Calculated properties

r2SCAN+rVV10 with HSE06 band edges predicts that an antimonene/MoS$_2$ van der Waals heterostructure has a barrier height for electrons going from MoS$_2$ to antimonene of 0.691 eV.